DFT results

crystal	space group	case	theory	result
Zn2SnGeO6	R3	neutral Zn-on-Sn antisite, 40-atom cell	DFT (PBE)	mean radial shift ⟨Δr⟩ of the defect's first neighbours (negative if inward) 0.042 Å; maximum host-atom displacement 0.321 Å
K<sub>4</sub>TaNb<sub>3</sub>S<sub>12</sub>	R3m	-	DFT (PBEsol)	density 3.642 g cm⁻³; average nearest-neighbor distance 2.497 Å; a-axis length 13.64 Å; c-axis lattice parameter 8.489 Å; average distance from Nb to its 3 nearest neighbors 2.276 Å; average distance from Ta to its 3 nearest neighbors 2.286 Å